compound	method	remark	E$_{c}$ − E$_{F}$ at the interface [eV]	E$_{F}$ − E$_{v}$ at the interface [eV]
P4/mmm Sr2Nb5O9(001) on Fm-3m Xe(100)	r²SCAN+rVV10 with HSE06 band edges	this method failed a lab check: a barrier's change between two metals on one substrate	1.42	5.55